Calculated properties

The reaction Cl* + BuSH → SBu* + HCl (BuSH = butanethiol) on Cu(100), with half a layer of Cl in fourfold hollows (c(2×2)) (1.01 nm² cell) was studied in r2SCAN+rVV10, where its length of the new S-Cu bond in the product equals 2.20 angstrom.